Computed values

N12 predicts that Ti6SeO5 (space group P-62m, No. 189) has an atomic volume of 10.5 Å³/atom.
DFT (r2SCAN) predicts that Sn2Ag2LaSr (space group P-3m1, No. 164) has an atomic volume of 27.8 Å³/atom.
DFT (PBEsol) predicts that Ag2Sr2PAs (space group P-6m2, No. 187) (at 1 gigapascals) has an atomic volume of 22.9 Å³/atom.
PET-MAD-S 1.6 (machine-learned potential) gives In2Al2As3Bi (space group R3m, No. 160) an atomic volume of 27.6 Å³/atom.